Calculated properties

When the point defect Au_{Cd} in wurtzite cadmium sulfide (P63mc, No. 186) is calculated with r2SCAN+rVV10, the distance from the Au atom to its nearest neighbour, S (charge 0) is 2.38 Å and the displacement of the Au atom from the lattice site (charge 0) is 0.48 Å.